- wurtzite magnesium telluride in P6_3mc, applied [1-100]–[11-20] shear of +1.8%: GGA-PBEsol effective mass of electrons 0.17 m_0
- Cu6InSn in P-6m2: HSE06 hybrid DFT lowest zone-center optical phonon frequency (negative if imaginary) 82.35 cm^-1
- layered perovskite Sr2VO4, (100) biaxial strain, ε = -1.5%: PBEsol+DMFT maximum dynamically screened moment of a d shell in the paramagnetic state 0.690 μB, maximum instantaneous local moment of a d shell 1.576 μB, mass enhancement factor 2.141
- Ti5In2Sn in I4/mmm: SevenNet-l3i5 (machine-learned potential) elastic stiffness c44 33.44 GPa, Poisson's ratio from the Hill-averaged bulk and shear moduli 0.390, longitudinal acoustic velocity (polycrystalline average) 4.553 km s⁻¹, aggregate shear-wave velocity VS 1.936 km s⁻¹, Debye temperature ΘD from the average sound velocity 246.1 K